Simulation summary

PtLaGe2 (Cmcm), uniaxially strained by +3.6% along [010] by PBEsol → DOS within ~0.2 eV of EF 0.360 states/eV per atom, E_strain 8.554 meV atom⁻¹, applied uniaxial stress (σ > 0 for tension) 3.594 GPa